Computed values

Compound & Symmetry & Functional & Result \\
\hline
Cr$_{3}$Ag$_{2}$SbS$_{8}$ & R$\bar{3}$m & r²SCAN & per-atom electron population of the occupied Ag(4d) states 9.7; centre of gravity of the occupied Ag 4d states with respect to the top of the valence band -3.42 eV; per-atom electron population of the occupied Cr(3d) states 4.7; centre of gravity of the occupied Cr 3d states with respect to the top of the valence band -2.29 eV; per-atom electron population of the occupied Sb(5s) states 1.5; centre of gravity of the occupied Sb 5s states with respect to the top of the valence band -10.40 eV \\
BiPd$_{6}$Nb & P4/mmm & r²SCAN & per-atom electron population of the occupied Bi(6p) states 3.2; band center ε_6p − E$_{F}$ of occupied Bi states -4.12 eV \\
Sn$_{4}$Pt$_{2}$Fe & R$\bar{3}$m & r²SCAN & per-atom electron population of the occupied Sn(5p) states 2.6; band center ε_5p − E$_{F}$ of occupied Sn states -3.67 eV \\
Zn$_{3}$(PO$_{4}$)$_{2}$·H$_{2}$O & P2$_{1}$/c & r²SCAN & per-atom electron population of the occupied O(2p) states 5.2; centre of gravity of the occupied O 2p states with respect to the top of the valence band -3.26 eV \\
ZnNi$_{2}$Co & Pmmm & r²SCAN & per-atom electron population of the occupied Co(3d) states 7.7; band center ε_3d − E$_{F}$ of occupied Co states -2.97 eV; per-atom electron population of the occupied Ni(3d) states 8.9; band center ε_3d − E$_{F}$ of occupied Ni states -2.10 eV; per-atom electron population of the occupied Zn(3d) states 10; band center ε_3d − E$_{F}$ of occupied Zn states -7.56 eV \\
ZnHf$_{6}$Sb$_{2}$ & P$\bar{6}$2m & r²SCAN & per-atom electron population of the occupied Hf(5d) states 3.2; band center ε_5d − E$_{F}$ of occupied Hf states -1.81 eV; per-atom electron population of the occupied Zn(3d) states 9.9; band center ε_3d − E$_{F}$ of occupied Zn states -7.40 eV; per-atom electron population of the occupied Sb(5s) states 1.4; band center ε_5s − E$_{F}$ of occupied Sb states -10.58 eV \\
Zn$_{3}$TaHf$_{4}$ & P4/mmm & r²SCAN & per-atom electron population of the occupied Hf(5d) states 3.4; band center ε_5d − E$_{F}$ of occupied Hf states -1.89 eV; per-atom electron population of the occupied Ta(5d) states 4.0; band center ε_5d − E$_{F}$ of occupied Ta states -1.65 eV; per-atom electron population of the occupied Zn(3d) states 9.9; band center ε_3d − E$_{F}$ of occupied Zn states -7.36 eV \\
TiNpAgO$_{6}$ & P$\bar{3}$1c & r²SCAN & per-atom electron population of the occupied Ag(4d) states 9.8; centre of gravity of the occupied Ag 4d states with respect to the top of the valence band -1.45 eV; per-atom electron population of the occupied Np(6d) states 1.6; centre of gravity of the occupied Np 6d states with respect to the top of the valence band -4.53 eV; per-atom electron population of the occupied Np(5f) states 3.5; centre of gravity of the occupied Np 5f states with respect to the top of the valence band -2.74 eV \\
InHgLiF$_{6}$ & P4$_{2}$nm & r²SCAN & per-atom electron population of the occupied Hg(5d) states 9.9; centre of gravity of the occupied Hg 5d states with respect to the top of the valence band -3.52 eV; per-atom electron population of the occupied In(5s) states 0.4; centre of gravity of the occupied In 5s states with respect to the top of the valence band -4.91 eV; per-atom electron population of the occupied In(5p) states 0.5; centre of gravity of the occupied In 5p states with respect to the top of the valence band -3.26 eV \\
Na2Ba3(CN2)4 & P21/c & r²SCAN & per-atom electron population of the occupied Ba(5p) states 5.9; centre of gravity of the occupied Ba 5p states with respect to the top of the valence band -11.80 eV; per-atom electron population of the occupied C(2p) states 2.0; centre of gravity of the occupied C 2p states with respect to the top of the valence band -4.75 eV; per-atom electron population of the occupied N(2p) states 4.1; centre of gravity of the occupied N 2p states with respect to the top of the valence band -2.92 eV \\
Sb$_{17}$S$_{27}$ & P1 & r2SCAN+rVV10 & per-atom electron population of the occupied Sb(5s) states 1.8; band center ε_5s − E$_{F}$ of occupied Sb states -8.49 eV; per-atom electron population of the occupied Sb(5p) states 2.4; per-atom electron population of the occupied S(3p) states 4.5; band center ε_3p − E$_{F}$ of occupied S states -2.86 eV \\
Pt$_{2}$SrB & P6$_{2}$22 & r²SCAN & per-atom electron population of the occupied Pt(5d) states 9.1; band center ε_5d − E$_{F}$ of occupied Pt states -3.31 eV; per-atom electron population of the occupied B(2p) states 2.6; band center ε_2p − E$_{F}$ of occupied B states -3.95 eV \\